Calculated properties

Task: estimate the rev-vdW-DF2 result for the reaction CH3OH* → CH3* + OH* on Rh(111) precovered with 2.5 Me-amd per nm² (1.57 nm² cell, Me-amd: N,N'-dimethylacetamidinate) (remark: the barrier may be too high, as the path starts above the reactants' lowest state).
Answer: stretched C-O bond length in the TS geometry (bond breaking) 2.12 Å, ν_imag of the transition state (magnitude, slab frozen) 474 1/cm, q_Bader(ads) at the TS -0.33 e and change in forward activation energy on including zero-point energy -0.14 eV